First-principles data

crystal & space group & system & theory & result \\
\hline
La₅RhSb₂ & Pnma, no. 62 & - & r2SCAN+rVV10 & incompressibility 55 GPa \\
PrCu2Ge2 & I4/mmm & (103) surface & the study of adsorption in HSE06 (starting from r2SCAN's structures) & HSE06 adsorption energy of COOH -1.16 eV; adsorption energy of COOH relative to that of HCOO at the HSE06 level 1.078 eV; HSE06 adsorption energy of HCOO -2.24 eV \\